Calculated properties

Formula & Symmetry & Case & Functional & Remark & Result \\
\hline
monoclinic lanthanum bismuth selenide (La$_{6}$BiSe$_{5}$) & C2/m & (010) slab, 13.0 Å film & hybrid DFT (HSE06) & - & N(E) within ~0.2 eV of E$_{F}$ 0.347 states/eV per atom \\
orthorhombic Al$_{2}$PAs(100) & Pca2$_{1}$ & 13.6 Å film & hybrid DFT (HSE06) & - & specific surface energy 0.68 J/m^2 \\
tetragonal intermetallic MgRh$_{2}$Al & P4/mmm & - & DFT (r2SCAN) & - & volume per atom 13.9 Å³/atom \\
monoclinic Mo$_{2}$SeS$_{3}$ & Pm & 2D form, 1 layer & DFT-LDA & doubtful & electron affinity χ 4.50 eV \\